At the transition-state theory on r2SCAN+rVV10 level, the reaction MoCl5 → MoCl4* + Cl* at a full inhibitor layer of methanesulfonic acid (bound by MeSO3H → CH3SO3* + ½ H2; 5.9 per nm²), less one molecule per cell, on Mo (110), bare (supercell area 1.54 nm², p_gas = 10 Pa) (remark: not checked against measurements; a higher saddle may lie on the way; an unconfirmed saddle; each molecule is taken to wait as the bound ion; the adsorbed precursor is ionized, so this holds only at about one per cell; the reference layer relaxed to a lower form; with estimated vibrations) shows a log10 of the prefactor of the reaction from the adsorbed state in s⁻¹ (400 °C) of 12.0 and a log10 of the rate constant of the reaction from the adsorbed state in s⁻¹ (400 °C) of -4.2.

At the transition-state theory on r2SCAN+rVV10 level, the reaction O-H* + HfCp2Cl2 → O-Hf(C5H5)2Cl* + HCl (HfCp2Cl2 = dichlorobis(cyclopentadienyl)hafnium) at a full inhibitor layer of aniline (bound by aniline + OH* → C6H6N* + H2O; 4.2 per nm²) on amorphous HfO2 with 6.7 OH per nm² (1.19 nm² cell, gas at 10 Pa) (remark: not checked against measurements; from a constrained structure, not a true saddle; one patch of a glass that a learned potential made; with estimated vibrations) shows a log10 of the prefactor of the reaction from the adsorbed state in s⁻¹ (250 °C) of 13.4 and a log10 of the rate constant of the reaction from the adsorbed state in s⁻¹ (250 °C) of -29.2.

At the transition-state theory on r2SCAN+rVV10 level, the reaction O-H* + WCl5 → O-WCl4* + HCl at a full inhibitor layer of bis(dimethylamino)dimethylsilane (bound by SiMe2(NMe2)2 + H* → SiC4H12N* + C2H7N; 1.8 per nm²) on amorphous Al2O3 with 7.2 OH/nm² (supercell area 1.11 nm², p_gas = 10 Pa) (remark: not checked against measurements; from a constrained structure, not a true saddle; one patch of a glass that a learned potential made; the slab has a lower form; the top may be a constrained point on the way into the layer; with estimated vibrations) shows a log10 of the prefactor of the reaction from the adsorbed state in s⁻¹ (400 °C) of 13.6 and a log10 of the rate constant of the reaction from the adsorbed state in s⁻¹ (400 °C) of 8.9.

According to transition-state theory on r2SCAN+rVV10, the reaction HfCp(NMe2)3 → Hf(C5H5)(NMe2)2* + NMe2* (HfCp(NMe2)3 = (cyclopentadienyl)tris(dimethylamido)hafnium) at a full inhibitor layer of acetylacetone (enol) (bound by Hacac → C5H7O2* + ½ H2; 2.7 per nm²) on W (110), bare (supercell area 1.48 nm², p_gas = 10 Pa) (remark: not checked against measurements; from a constrained structure, not a true saddle; with estimated vibrations) has a log10 of the prefactor of the reaction from the adsorbed state in s⁻¹ (250 °C) of 8.2 and a log10 of the rate constant of the reaction from the adsorbed state in s⁻¹ (250 °C) of -52.0.

At the transition-state theory on r2SCAN+rVV10 level, the reaction Hf(OtBu)4 → Hf(OtBu)3* + OtBu* (Hf(OtBu)4 = tetrakis(tert-butoxo)hafnium) at a full inhibitor layer of acetylacetone (enol) (bound by Hacac → C5H7O2* + ½ H2; 2.5 per nm²) on bare Ru(0001) (1.57 nm² cell, gas at 10 Pa) (remark: not checked against measurements; an unconfirmed saddle; the inhibitors move aside, over an unknown barrier; with estimated vibrations) shows a log10 of the prefactor of the reaction from the adsorbed state in s⁻¹ (250 °C) of 11.8 and a log10 of the rate constant of the reaction from the adsorbed state in s⁻¹ (250 °C) of -8.3.

At the transition-state theory on r2SCAN+rVV10 level, the reaction [C6H4N3]* + MoCl5 → Cl* + [C6H4N3]MoCl4 at a full inhibitor layer of benzotriazole (bound by benzotriazole + OH* → C6H4N3* + H2O; 2.1 per nm²), less one molecule per cell, on amorphous SiO2 with 4.1 OH/nm² (supercell area 1.45 nm², p_gas = 10 Pa) (remark: not checked against measurements; from a constrained structure, not a true saddle; one patch of a glass that a learned potential made; the reference layer relaxed to a lower form; the slab has a lower form; with estimated vibrations) shows a log10 of the prefactor of the reaction from the adsorbed state in s⁻¹ (400 °C) of 13.2 and a log10 of the rate constant of the reaction from the adsorbed state in s⁻¹ (400 °C) of -1.5.

According to transition-state theory on r2SCAN+rVV10, the reaction CF3C2H4SH → C3H4F3S* + H* (by S-H scission, opening one of the surface's Si-N bonds) on amorphous Si3N4 film surface with NH2 and NH site densities of 4.3 and 4.3 nm⁻², respectively (supercell area 1.16 nm², p_gas = 10 Pa) (remark: this method missed its lab check on sticking probabilities; its edge-sharing tetrahedra may be unusually reactive; one patch of a glass that a learned potential made; the slab has a lower form; with estimated vibrations) has a log10 of the prefactor of the reaction from the adsorbed state in s⁻¹ (250 °C) of 11.7 and a log10 of the rate constant of the reaction from the adsorbed state in s⁻¹ (250 °C) of 5.2.

According to transition-state theory on r2SCAN+rVV10, the reaction [C5H7O2]* + HfCl4 → Cl* + [C5H7O2]HfCl3* at a full inhibitor layer of acetylacetone (enol) (bound by Hacac → C5H7O2* + ½ H2; 3.4 per nm²) on clean (100)-oriented TiN surface (supercell area 1.78 nm², p_gas = 10 Pa) (remark: not checked against measurements; an unconfirmed saddle; with estimated vibrations) has a log10 of the prefactor of the reaction from the adsorbed state in s⁻¹ (250 °C) of 11.6 and a log10 of the rate constant of the reaction from the adsorbed state in s⁻¹ (250 °C) of 3.9.